* gaseous Ru(PF3)4, name: tetrakis(trifluorophosphine)ruthenium: ωB97X-D3(BJ) shortest Ru-P distance (center to ligand) 2.159 Å, longest Ru-P distance (center to ligand) 2.224 Å, smallest P-Ru-P angle 92 degrees, largest P-Ru-P angle 170 degrees